{"compound": "Si4C3Sn", "space_group": "R3m", "system": "neutral Si vacancy (next to 1 C), 32-atom cell", "method": "DFT (PBEsol)", "average DOS within approximately ±0.4 eV of the Fermi level [states/eV per atom]": 0.126}
{"compound": "Cs2K2HgAs2", "space_group": "R-3m", "system": "neutral Cs-on-K antisite defect (Cs_K), 28-atom cell", "method": "PBE0", "calculated largest energy gap near the Fermi level [eV]": 1.927, "calculated electronic gap between occupied and empty levels [eV]": 1.927}
{"compound": "Nb5Mo4Al", "space_group": "P4/mmm", "system": "(101) facet, 9.5 Å film", "method": "hybrid DFT (HSE06)", "remark": "doubtful: it includes the strain energy of another functional's geometry", "surface energy σ [J m⁻²]": 3.08}
{"compound": "Mg5Pt6Al", "space_group": "Immm", "system": "(001) facet, 18.7 Å film", "method": "r2SCAN+SOC", "average DOS within approximately ±0.2 eV of the Fermi level [states/eV per atom]": 0.330}
{"compound": "Nb5Ir7", "space_group": "Pmm2", "system": "neutral Ir-site vacancy (V_Ir) (site 3 of 5), 24-atom cell, Ir-rich", "method": "r2SCAN+SOC", "remark": "doubtful: it includes the strain energy of another functional's geometry", "formation energy E_f [eV]": 2.43}
{"compound": "Ba2Bi2S5", "space_group": "C2/m", "method": "GLLB-SC", "calculated E_gap [eV]": 2.64}
{"compound": "Hg5Se3Te2", "space_group": "Imm2", "method": "DFT (PBEsol)", "shear modulus (VRH average) [GPa]": 13.91, "VRH Young's modulus [GPa]": 37.96, "Hill-averaged Poisson ratio": 0.364, "longitudinal sound speed in the polycrystalline material [km s⁻¹]": 2.853, "polycrystalline transverse sound velocity [km s⁻¹]": 1.318, "Debye characteristic temperature from elastic data [K]": 140.7}
{"compound": "MnFeGa", "space_group": "I4mm", "system": "(110) facet, 7.3 Å film", "method": "PBEsol+DMFT", "highest long-lived on-site d-electron moment in the paramagnetic (PM) phase [μB]": 2.892, "highest instantaneous on-site magnetic moment of the d electrons [μB]": 3.225}
{"compound": "La2Au4CuGa3", "space_group": "P-4m2", "system": "Pd atom occupying an Au lattice site (Pd_Au) (site 3 of 3), 25% Pd", "method": "DFT (PBEsol)", "average DOS within approximately ±0.4 eV of the Fermi level [states/eV per atom]": 0.579}
{"compound": "VBiO3", "space_group": "Pnma", "system": "(100) surface, 11.2 Å film", "method": "MS-B86bl", "E_vac − E_VBM [eV]": 3.68}
{"compound": "BeAg2SiTe4", "space_group": "I-4", "system": "Sn atom occupying a Si lattice site (Sn_Si), 1 in 4", "method": "r2SCAN+rVV10", "substitutional energy [eV]": -0.22}
{"compound": "V2W5", "system": "(001) film, about 14 Å thick ({310} on the underlying cubic axes), with Mo for the outermost W", "method": "WC", "average DOS within approximately ±0.2 eV of the Fermi level [states/eV per atom]": 0.617}
{"compound": "LiCa3SbO6", "space_group": "R-3c", "system": "Sn substituting for Sb, 1 in 4", "method": "TPSS", "remark": "doubtful: it includes the strain energy of another functional's geometry", "substitutional energy [eV]": 1.93}
{"compound": "Nb3VMo2Si4", "space_group": "Amm2", "method": "DFT (LDA)", "remark": "doubtful: it includes the strain energy of another functional's geometry", "mixing enthalpy with respect to P4/mbm Nb2MoSi2 and P4/mbm V2MoSi2 [meV atom⁻¹]": 12.73}
{"compound": "niobium(II) oxide", "space_group": "Pm-3m", "system": "Cu atom occupying a Nb lattice site (Cu_Nb), 1 in 12", "method": "DFT (PBEsol)", "average DOS within approximately ±0.4 eV of the Fermi level [states/eV per atom]": 0.424}
{"compound": "CsRbF4", "space_group": "Cmmm", "method": "DFT (PBEsol)", "average DOS within approximately ±0.4 eV of the Fermi level [states/eV per atom]": 0.622, "shear modulus (VRH average) [GPa]": 12.96, "VRH Young's modulus [GPa]": 32.42, "mixing enthalpy with respect to I4/mmm CsF2 and I4/mmm RbF2 [meV atom⁻¹]": 4.852, "Hill-averaged Poisson ratio": 0.251, "longitudinal sound speed in the polycrystalline material [km s⁻¹]": 3.052}